Computed values

Calculations on intermetallic Pd₂AuBi₂ (space group P4/mbm) with DFT-r2SCAN yield a reflectance at 450 nm of 60 %, a reflectance at 550 nm of 59 %, a reflectance at 633 nm of 60 % and a reflectance at 650 nm of 60 %.

With r2SCAN+rVV10, we obtain for C₂₆H₂₈O₂S₄ (space group P1̄) an elastic constant C11 of 22.7 GPa, an elastic constant C12 of 10.6 GPa, an elastic constant C13 of 13.5 GPa, an elastic constant C22 of 25.9 GPa, an elastic constant C23 of 8.3 GPa and an elastic constant C33 of 19.6 GPa.